DFT results

| crystal | system | theory | remark | result |
|---|---|---|---|---|
| gallium zinc oxide (amorphous, 1 Ga per 1 Zn) | Zn atom (bonded to 4 O; 3.50 Å from the defect) at interstitial H (charge -1; as a hydroxyl; nearest metals Zn at 2.5 Å, Ga at 2.6 Å, Zn at 2.6 Å, Zn at 2.6 Å and Zn at 2.6 Å) | r2SCAN | not checked against measurements; a learned potential made the glass; it may ionize in a larger cell; metals trap two of the electrons, and in HSE06 such forms are almost never as stable as charge +1; includes a lasting rearrangement of the glass; without the cell's charged background, about 0.2 eV higher per unit of positive charge; with the core hole its sign may differ | initial-state ΔBE(Zn 1s) vs. the Zn mean in the defect-free film 0.37 eV; initial-state Zn 1s core-level binding energy shift relative to the same atom in the defect-free structure 0.09 eV |
| reaction 8 Al(CH3CH(CH2)CH3)3(g) + 1/2 [Ta(CH3O)5]2(g) → Al3Ta(s) + 5 Al(CH3CH(CH2)CH3)2(CH3O)(g) + 14 CH3C(CH2)CH3(g) + 7 H2(g) | - | optB88-vdW//rev-vdW-DF2 | this method missed its lab check, putting depositions too far uphill | ZPE-uncorrected reaction energy (electronic energies only) 9.45 eV; ΔG_rxn (200 °C, each gas at 1 bar) -5.18 eV; ΔG_rxn (300 °C, each gas at 1 bar) -7.81 eV; ΔG_rxn (400 °C, each gas at 1 bar) -10.44 eV |